First-principles data

At the r2SCAN level, Sr9Cu2Zn4O14 in C2/m shows a static dielectric constant of 12.5.
At the r2SCAN level, cubic Ba2 Mg1 O6 U1 in #225 (remark: has imaginary modes) shows a static dielectric constant of 18.3.
At the r²SCAN and r²SCAN+rVV10 level, C12H14N4 in P-1 shows a static dielectric constant of 3.7.
At the r²SCAN and r²SCAN+rVV10 level, rhombohedral P2 S6 Sn1 in #146 shows a static dielectric constant of 10.0.
At the r2SCAN level, Ba3Al4O9 in P-1 shows a static dielectric constant of 9.2.
At the r2SCAN level, monoclinic K3 Na1 Si4 in #14 shows a static dielectric constant of 9.8.
At the r²SCAN and r²SCAN+rVV10 level, rhombohedral Hf1 P2 S6 in #146 shows a static dielectric constant of 8.9.
According to r2SCAN, tetragonal O4 Sn1 Sr2 in #138 has a static dielectric constant of 14.4.
According to r2SCAN, monoclinic Ag1 O7 Sc1 V2 in #5 has a static dielectric constant of 14.2.
According to r2SCAN, monoclinic B2 Ba2 Cl1 O6 Y1 in #11 has a static dielectric constant of 11.2.
According to r²SCAN+U and HSE06, VSiO3 in C2/c has a static dielectric constant of 6.4.
According to r²SCAN and HSE06, tetragonal As1 Gd1 O1 Zn1 in #129 has a static dielectric constant of 24.6.
At the r²SCAN and r²SCAN+rVV10 level, monoclinic Cu1 La1 Se1 Te1 in #14 shows a static dielectric constant of 21.0.
According to r²SCAN and r²SCAN+rVV10, orthorhombic Au1 Cs1 S1 in #63 has a static dielectric constant of 7.4.
According to r2SCAN, defect chalcopyrite ZnAl2Se4 has a static dielectric constant of 8.3.
According to r2SCAN, triclinic B6 Ba3 O16 Si2 in #2 has a static dielectric constant of 8.2.